Simulation summary

We ran r2SCAN+rVV10 on the reaction O-Mn(EtCp)* + H2S → O-Mn(SH)* + EtCpH (co-reactant's ligand exchange; following O-H* + Mn(EtCp)2 → O-Mn(EtCp)* + EtCpH; the grafted Mn is bonded to one O and one OH of the surface) on hydroxylated (101) surface of α-cristobalite SiO₂, 4.9 OH nm⁻², all single silanols (cell cross-section 1.63 nm² parallel to the surface) and found that its d(H–C) at the TS (bond formed) is 1.50 Å, its d(Mn–S) at the TS (bond formed) is 2.45 Å, its transition-state interatomic distance of the S–H bond broken in the reaction is 1.61 Å, its TS bond length r(Mn–C), shortest of 5 bonds broken in the reaction is 2.27 Å, its TS bond length r(Mn–C), longest of 5 bonds broken in the reaction is 3.18 Å and its lower bound on the TS imaginary frequency is 747 cm-1.